According to r2SCAN, grain boundary diffusion of Mo along the Σ3(111)[1-10] symmetric tilt boundary of fcc Rh (remark: this method missed its lab check) has a migration energy of the Mo–vacancy pair on Rh sites along [1-10] of 1.99 eV and a migration energy of the Mo–vacancy pair on Rh sites along [11-2] of 1.99 eV.